tetragonal HZO (HfZrO$_4$) (space group I4$_1$/a)
functional: r2SCAN+rVV10
remark: doubtful: it includes the strain energy of another functional's geometry
energy relative to the P21 structure: 32.56 meV/atom

2H-SiGe
functional: GFN1-xTB (tight binding)
energy relative to the P21 structure: 26.84 meV/atom